diamond cubic Si in Fd-3m, interstitial H next to interstitial O, charge 0, spin 1/2, about Cs symmetry, nucleus: Si with 1 H at 1.56 Å, 1 O at 1.62 Å and 2 Si at 2.30 Å, 3.02 Å from the atom with the most spin | r2SCAN on HSE06 geometries (remark: this charge is never the stable one; probably depends on the cell's size) | net unpaired spin inside the atomic Voronoi polyhedron 0.078 electrons